Calculated properties

formula; symmetry; method; ΔH_f [eV/atom]
Mn12Si3Ge; Pm-3m; MACE-MPA-0 (machine-learned potential); -0.26